crystal  symmetry  system  functional  result
TiW2CoB3(131) surface  Cmcm  NM calculation  r2SCAN  surface energy 3.6 J/m2
Ir4Ge3  I-43d  -  the learned potential PET-MAD, at its own relaxed structure and not DFT's  volume in a learned potential, at its own relaxed structure 15.11 Å³ per atom; formation energy in a learned potential, at its own relaxed structures 0.207 eV per atom; energy above rivals in a learned potential, at its own relaxed structures 493 meV per atom
Mn5FeCo4  P4/mmm  -  r2SCAN  energy of formation -0.1 eV/atom
CoPd2Cu  P-6m2  -  r2SCAN  net moment 0.6 μB/atom
ordered Ba0.5Sr0.5PbSn  P2/m  -  r2SCAN+rVV10  density 6.97 g/cm³; energy above competing phases 31 meV/atom; cohesive energy 3.50 eV/atom; states at Fermi level 0.01 per eV per atom
TaO2(211) surface  Fm-3m  -  r2SCAN  work function 4.5 eV
Mn2F5  P-1  -  r2SCAN+U  volume 13 Å³/atom
Li3CoFeS4  Cm  -  r2SCAN  net moment 0.0 μB/atom